the reaction Hf(NH2)Cp2* → HfCp2(NH)* + H* on Hf/N-terminated HfN(100) was studied in rev-vdW-DF2 (remark: this method missed its lab check), where its activation barrier relative to the adsorbed reactant equals 1.07 eV.